At the HSE06 level, a Ga$_{Al}$ center in Al$_{8}$SbAs$_{7}$ in F-43m, cubic (ordered alloy, 16e site, first shell of 3 As and 1 Sb atoms, mean neighbour distance 2.49 Å) shows a distance from the Ga atom to its nearest neighbour, As (charge 0) of 2.46 Å and a displacement of the Ga atom from the lattice site (charge 0) of 0.01 Å.
According to RPBE, a single Ru adatom at a B step (with a triangular microfacet) of fcc Co(111) (remark: the same calculation in r2SCAN+rVV10 missed its lab check on barriers) has a Ehrlich-Schwoebel barrier by exchange (descent saddle less terrace saddle) of 0.110 eV.
According to HSE06, a Na$_{Nb}$ center in ferroelectric LiNbO$_{3}$ has a lowest stable charge of -4 e.
According to RPBE, indium interfacial diffusion at the coincidence-lattice interface of Rh(111) against Al-terminated Al$_{2}$O$_{3}$(0001) in its α phase (near-coincidence 3:1 cell, rotated through 30°, Al$_{2}$O$_{3}$ layer under -2.2% and -2.2% in-plane strain) (remark: the same calculation in r2SCAN missed its lab check; an idealized interface; the cell's two interfaces act on each other across the thin layer) has a segregation energy from its most stable site in bulk Rh (negative if bound) of -0.45 eV.